First-principles data

We ran r2SCAN+rVV10 on HoPm3Rb4S8 (No. 166) and found that its volume per atom is 28 Å³ per atom.
We ran DFT (r2SCAN) on AuPtPdB (No. 160) and found that its volume per atom is 14 Å³ per atom.